GeS2 glass, one triplet O2 molecule, diffusion bottleneck in a single cell, its center 2.42 Å from the closest atom of the guest-free glass, closest contact d(O–S) = 2.88 Å by rev-vdW-DF2 on r²SCAN+rVV10 geometries (remark: not checked against measurements; a learned potential made the glass; the search can miss sites where the gas takes an electron or reacts; one of the path's saddles is unconfirmed, so the barrier may be too low) -> Ea for permeation (highest transition state on the easiest route through the glass vs. the free gas) 0.41 eV, diffusion activation energy ED (maximum along the most favourable pathway through the glass, measured from the most stable site) 0.63 eV
TiSi2O6 glass, one Kr atom, at one cell's bottleneck, in a ring of 2 Ti, 4 Si and 6 O atoms, centred 1.86 Å from the nearest atom of the undisturbed glass, closest contact Kr to O 2.73 Å by PBE0-D3(BJ) on r²SCAN+rVV10 geometries (remark: not checked against measurements; a learned potential made the glass) -> Ea for permeation (highest transition state on the easiest route through the glass vs. the free gas) 2.06 eV, diffusion activation energy ED (maximum along the most favourable pathway through the glass, measured from the most stable site) 2.33 eV
La2Si2O7 glass, one H2O molecule, at one cell's bottleneck, in a ring of 2 La, 3 Si and 5 O atoms, centred 1.6 Å from the nearest atom of the undisturbed glass, closest contact H to O 1.39 Å by r²SCAN on r²SCAN+rVV10 geometries (remark: not checked against measurements; a learned potential made the glass; bonds of the glass change; for the intact gas, which may also react with the glass; a lower path may be missing) -> Ea for permeation (highest transition state on the easiest route through the glass vs. the free gas) 1.24 eV, diffusion activation energy ED (maximum along the most favourable pathway through the glass, measured from the most stable site) 2.06 eV